Simulation summary

gallium zinc oxide (amorphous, 1 Ga per 5 Zn), O atom (bonded to 1 Ga and 3 Zn; 3.15 Å from the defect) at interstitial H (charge +1; as a hydroxyl; nearest metals Zn at 2.4 Å, Zn at 2.5 Å, Zn at 2.5 Å, Zn at 2.6 Å and Zn at 2.8 Å) by LAK on r2SCAN geometries (remark: such values missed their lab check; a learned potential made the glass; includes a lasting rearrangement of the glass) -> oxygen-17 quadrupolar coupling C_Q 3.51 MHz
the gas-phase oxidative addition CoCl2 + HI → CoHCl2I by ωB97M-V on a saddle from the learned potential OrbMol-v2 (remark: not checked against measurements; DFT didn't confirm this saddle) -> transition-state electronic energy relative to the separated reactants (quartet path) 185.0 kJ/mol